| Compound | Theory | Spacing [Å] |
|---|---|---|
| film of Ni (111) on LiF (001) | r2SCAN+rVV10 | 2.60 |
| film of Cu$_3$Au (111) on tetragonal zirconia-type HfO$_2$ (001) | r2SCAN+rVV10 | 2.15 |
| film of Ir (001) on YOF (0001) | r2SCAN+rVV10 | 2.41 |
| W(110) on ZrO2(100) (polar orthorhombic hafnia structure) | r2SCAN+rVV10 | 1.45 |
| film of Ag (111) on HfSiO$_4$ (100) | r2SCAN+rVV10 | 2.21 |
| film of Ru (0001) on ZrSiO$_4$ (100) | r2SCAN+rVV10 | 2.03 |
| V(110) on La2O3(0001) (A-type sesquioxide structure) | r2SCAN+rVV10 | 1.17 |
| film of Nb (110) on MgO (110) | r2SCAN+rVV10 | 2.19 |
| film of Fe (110) on Nb$_2$O$_5$ (110) | r2SCAN+rVV10 | 1.47 |
| Sc(0001) on YF3(010) (β-YF3 structure) | r2SCAN+rVV10 | 1.14 |
| Al3Sc(111) on SrHfO3(001) (orthorhombic perovskite structure) | r2SCAN+rVV10 | 1.58 |
| film of Re (0001) on bixbyite-type In$_2$O$_3$ (110) | r2SCAN+rVV10 | 1.58 |
| film of TiN (001) on CaWO$_4$ (112) | r2SCAN+rVV10 | 1.97 |
| Re(0001) on WO3(−101) (monoclinic tungsten trioxide structure) | r2SCAN+rVV10 | 1.35 |
| film of Fe (110) on MgO (001) | r2SCAN+rVV10 | 2.49 |
| film of Al (001) on AlF$_3$ (11$\bar{2}$0) | r2SCAN+rVV10 | 3.00 |